Simulation summary

| crystal | space group | theory | surface energy [J/m2] |
|---|---|---|---|
| rhombohedral CsZrTe2(10-14) surface | R-3m | r²SCAN+rVV10 | 0.28 |